Simulation summary

Within DFT-PBEsol, Ni<sub>2</sub>Si<sub>3</sub> (nickel silicide) (space group P6<sub>3</sub>/mmc, No. 194) is found to have a density of states within about 0.2 eV of the Fermi level of 0.276 states/eV per atom.
Na2Pt3Te4 (space group Fmmm) was studied in DFT-r2SCAN, where its density of states within about 0.2 eV of the Fermi level equals 0.177 states/eV per atom.
Within DFT-r2SCAN, Cu<sub>2</sub>Sn<sub>2</sub>AsBiSb<sub>2</sub> (space group C2, No. 5) is found to have a density of states within about 0.2 eV of the Fermi level of 0.145 states/eV per atom.
Within DFT-r2SCAN, TaB (space group Cmcm) (-0.8% biaxial strain in the (001) plane) is found to have a density of states within about 0.2 eV of the Fermi level of 0.194 states/eV per atom, a mean Fermi velocity of 6.855 10⁵ m/s, an energy relative to the unstrained cell of 2.833 meV/atom and a mean in-plane stress, positive in tension of -5.288 GPa.
Within HISS, Ta4Pd (space group Fmmm) is found to have a density of states within about 0.2 eV of the Fermi level of 0.727 states/eV per atom.
Within DFT (LDA), Sr<sub>2</sub>CdSi (strontium cadmium silicide) (space group Amm2, No. 38) (cell parameters taken from Sr<sub>2</sub>InSi) is found to have a density of states within about 0.2 eV of the Fermi level of 0.742 states/eV per atom and a mean Fermi velocity of 2.059 10⁵ m/s.
Within rev-vdW-DF2, TaS<sub>2</sub> (tantalum sulfide) (space group P-3m1, No. 164) (cell parameters taken from TaSe<sub>2</sub>) is found to have a density of states within about 0.2 eV of the Fermi level of 0.631 states/eV per atom and a mean Fermi velocity of 4.520 10⁵ m/s.
MoIr2Cu (space group I4/mmm) was studied in optB86b-vdW, where its density of states within about 0.2 eV of the Fermi level equals 0.554 states/eV per atom and its mean Fermi velocity equals 5.057 10⁵ m/s.
Within MS1, intermetallic MoAl (space group Cmmm, No. 65) (cell parameters taken from NbAl) is found to have a density of states within about 0.2 eV of the Fermi level of 0.764 states/eV per atom and a mean Fermi velocity of 5.795 10⁵ m/s.
NbNi2 (space group P6/mmm) was studied in DFT (LDA), where its density of states within about 0.2 eV of the Fermi level equals 1.342 states/eV per atom and its mean Fermi velocity equals 3.217 10⁵ m/s.
Within rVV10, CV<sub>2</sub> (space group P-3m1, No. 164) (uniaxially strained by -1.2% along [11-20]) is found to have a density of states within about 0.2 eV of the Fermi level of 0.504 states/eV per atom, an energy relative to the unstrained cell of 1.850 meV/atom and a uniaxial stress, positive in tension of -4.265 GPa.
Within DFT-HSE06, RuMo<sub>3</sub>CN (space group Imm2, No. 44) is found to have a density of states within about 0.2 eV of the Fermi level of 0.329 states/eV per atom.